| formula | symmetry | system | functional | remark | result | experiment |
|---|---|---|---|---|---|---|
| rhombohedral LaGaO3 | R-3c | Cd substituting for La, 1 in 8 | DFT (r2SCAN) | doubtful | net spin moment of the cell 0.915 μB | - |
| BaPdAg2Ga4 | R-3m | - | DFT (PBEsol) | - | density of states within about 0.2 eV of the Fermi level 0.434 states/eV per atom; shear modulus (Hill average) 20.35 GPa; Young's modulus (Hill average) 55.37 GPa; elastic constant C11 115.3 GPa; elastic constant C12 65.03 GPa; elastic constant C13 39.24 GPa | - |
| orthorhombic CdMgSTe | I2$_1$2$_1$2$_1$, orthorhombic | As$_{\mathrm{S}}$ defect, substitution level 1/8 | DFT (r2SCAN) | - | calculated widest gap near the Fermi level 1.024 eV; calculated gap between filled and empty levels 0.341 eV | - |
| trigonal AlRe$_8$Ti$_3$ | P3m1, trigonal | - | DFT (r2SCAN) | - | volume 16.0 Å³ per atom | - |
| trigonal Sn$_2$PdAu$_3$In$_3$ | P3m1, trigonal | neutral V$_{\mathrm{In}}$ defect (6-fold site), periodic cell with 36 atoms | r2SCAN+SOC | - | density of states within about 0.4 eV of the Fermi level 0.359 states/eV per atom | - |
| thortveitite-type In2Ge2O7 | C2/m | Si substituting for Ge, 10% Si | GW (G0W0 from PBEsol) | - | calculated widest gap near the Fermi level 3.857 eV; calculated gap between filled and empty levels 3.857 eV | undoped In2Ge2O7 (C2/m): band gap = 4.43 eV |
| CrRh3 | Pm-3m | (111) surface, 4.3 Å film | PBEsol+DMFT | - | largest lasting moment of a d shell in the paramagnet 3.499 μB; largest instantaneous moment of a d shell 3.775 μB | - |
| (001) monoclinic In$_6$AuPd$_5$ surface | P2/m, monoclinic | 14.0 Å thick film | DFT (PBEsol) | - | density of states within about 0.2 eV of the Fermi level 0.365 states/eV per atom | - |
| monoclinic Sn$_2$Tl$_2$S$_3$ | C2/c, monoclinic | Ga$_{\mathrm{Sn}}$ defect, substitution level 1/8 | DFT (PBEsol) | - | calculated widest gap near the Fermi level 0.332 eV; calculated gap between filled and empty levels 0.000 eV | - |
| InPt$_5$ | - | (010)-oriented film, around 8 Å thick, {110} surface in the parent cubic setting, substitutional Rh on the outermost Pt sites | HISS | doubtful | magnetic moment 0.56 μB per atom | - |
| monoclinic Ga$_2$In$_4$SbP$_5$ | C2/m, monoclinic | - | DFT-LDA | - | density of states within about 0.4 eV of the Fermi level 0.459 states/eV per atom | - |
| trigonal Sn$_5$Ge$_7$ | P3, trigonal | Ga$_{\mathrm{Sn}}$ defect (next to 1 Ge and 3 Sn), substitution level 1/15 | hybrid DFT (HSE06) | - | substitution energy 0.00 eV | - |
| tetragonal Pd$_2$Pt$_5$Mg | I4/mmm, tetragonal | - | DFT (r2SCAN) | - | density of states within about 0.2 eV of the Fermi level 0.945 states/eV per atom | - |
| tetragonal Al$_3$Ga$_4$P$_7$ | I$\bar{4}$m2, tetragonal | O$_{\mathrm{P}}$ defect (site 3 of 4), doped with 7.14% oxygen | DFT (PBEsol) | - | calculated gap between filled and empty levels 0.000 eV | - |
| As2OSeS | C2/m | - | r2SCAN+rVV10 | - | hole mass (harmonic mean over directions) 0.625 m_e | - |
| tetragonal MnSrBa$_2$S$_4$O$_2$ | I4/mmm, tetragonal | - | SevenNet-l3i5 (machine-learned potential) | - | highest zone-centre vibration of the computed cell 518.3 cm⁻¹ | - |
| (110) monoclinic Zr$_5$NO$_2$ surface | C2/c, monoclinic | 9.8 Å thick film | DFT (r2SCAN) | - | density of states within about 0.2 eV of the Fermi level 0.620 states/eV per atom | - |
| trigonal Al$_3$In$_3$P$_2$As$_4$ | P3m1, trigonal | Si$_{\mathrm{P}}$ defect (next to 4 Al), substitution level 1/6 | DFT (PBEsol) | doubtful | net spin moment of the cell 0.156 μB; largest spin moment on one atom 0.019 μB | - |
| half-Heusler TiNiGe | F-43m | (110) surface, 11.9 Å film | DFT (PBEsol) | - | calculated band gap 0.15 eV | - |
| tetragonal Cr$_5$W$_4$ | I4/mmm, tetragonal | - | DFT (PBEsol) | - | bulk modulus 292 GPa | - |
| Ta2NbGaN | Cmc21 | - | r2SCAN+SOC | doubtful: it includes the strain energy of another functional's geometry | formation energy -0.76 eV per atom | - |
| AgSe2NbO7 | Cmcm | Bi substituting for Se, 1 in 8 | r2SCAN+rVV10 | - | net spin moment of the cell 1 μB; largest spin moment on one atom 0.244 μB | - |
| (100) orthorhombic MgRb$_2$HF$_3$ surface | Immm, orthorhombic | 8.1 Å thick film | SevenNet-0 (machine-learned potential) | - | surface energy 0.31 J/m² | - |
| monoclinic SnFBr | P2$_1$/m, monoclinic | - | DFT (r2SCAN) | - | calculated widest gap near the Fermi level 2.881 eV; calculated gap between filled and empty levels 2.881 eV | - |